Calculated properties

| Compound | Space group | System | Functional | Remark | Result |
|---|---|---|---|---|---|
| low-density non-crystalline InGaZnO4 (mass density 5.24 g/cm³) | - | O atom (neighbours Ga at 1.82 Å (which has 3 O), Zn at 2.01 Å (4 O), In at 2.06 Å (6 O); 2.92 Å from the defect) at an O vacancy (charge +1; the missing O was bonded to 1 Ga and 2 Zn; nearest metals Ga at 1.8 Å, Zn at 2.0 Å, Zn at 2.2 Å, Zn at 3.0 Å and Ga at 3.6 Å) | LAK on r²SCAN geometries | not checked against measurements; a learned potential made the glass; this form is never the stable one in HSE06 | isotropic ¹⁷O hyperfine coupling -59.6 MHz; principal ¹⁷O hyperfine value (smallest in size) -41.2 MHz; principal ¹⁷O hyperfine value (middle in size) -42.0 MHz; principal ¹⁷O hyperfine value (largest in size) -95.5 MHz |
| bare Mo(110) | - | reaction [C4H9S]* + Mo(MeCp)(CO)2(NO) → [C4H9S]Mo(MeCp)(CO)(NO)* + CO (Mo(MeCp)(CO)2(NO) = dicarbonyl(methylcyclopentadienyl)(nitrosyl)molybdenum) at a full inhibitor layer of butanethiol (bound by BuSH → C4H9S* + ½ H2; 5.9 per nm²), less one molecule per cell,, 1.54 nm² cell, gas at 10 Pa | transition-state theory on r²SCAN+rVV10 | not checked against measurements; from a constrained structure, not a true saddle; other bonds change too; the top may be a constrained point on the way into the layer; with estimated vibrations | log10 of the net rate per site in s⁻¹, ignoring competing reactions (150 °C) -21.0; log10 of the net rate per site in s⁻¹, ignoring competing reactions (250 °C) -17.4; log10 of the net rate per site in s⁻¹, ignoring competing reactions (350 °C) -15.0 |
| α-quartz SiO2 | P3221 | F on O's site next to a vacancy of Si, in its lowest form at each charge | r2SCAN | not checked against measurements | relaxation volume (charge 0) -1.3 Å³ |
| Ru (0001), bare | - | reaction Ru(EtCp)2 → C14H17Ru* + H* (by C-H scission; Ru(EtCp)2 = bis(ethylcyclopentadienyl)ruthenium) at a full inhibitor layer of hexanethiol (bound by HexSH → C6H13S* + ½ H2; 5.7 per nm²), less one molecule per cell,, 1.57 nm² cell | r²SCAN+rVV10 | - | reacting C-H distance at the transition state 1.55 Å; reacting H-Ru distance at the transition state 2.13 Å; reacting C-Ru distance at the transition state 2.33 Å |
| M-phase (P21/c) HfO2 (-101) film with 8 layers of metal ions and vacuum on both sides | - | in-plane lattice relaxed, with areas as cut, bare | r²SCAN on r²SCAN+rVV10 geometries | not checked against measurements | surface energy (mean of both faces) 1.5 J/m²; energy relative to the bulk monoclinic (P21/c) phase 417.7 meV per cation; magnitude of the difference between its faces' vacuum levels 0.00 eV |
| adsorption system of BH3 on hydroxylated TiO2(001) (anatase), 4.7 terminal OH nm^-2 | - | coverage 0.78 per nm², intact | rev-vdW-DF2//r²SCAN+rVV10 | not checked against measurements; the real surface's reconstruction is left out; at best metastable, as a reacted form is lower in r2SCAN+rVV10 | adsorption energy (against half a free B2H6 molecule) -0.14 eV |
| beta-trisilicon tetranitride | - | antisite Si on the N sublattice adjacent to Si-site Mg, charge 0, Cs symmetry | HSE06 at r²SCAN's lattice | - | bond length Si-N (the shortest at the defect) 1.867 Å |
| Si(100)-(2×1) slab fully Cl-capped at the dimers, one Cl per dimer atom | - | etch step (*Ge)2SiCl2 + HCl(g) → (*Ge)SiCl3 + *GeH (HCl breaking the Si-Ge back bond; once the site has reacted with 1 Cl2; Ge in place of three of the site's Si neighbours), 1.18 nm² cell | r²SCAN+rVV10 | not checked against measurements; includes the strain of a crowded layer | adsorption energy before reaction (negative if bound) -0.17 eV; reaction energy (from the separated reactants to the product) -0.11 eV; reaction energy (from the separated reactants to the product, at the best site found) -0.90 eV |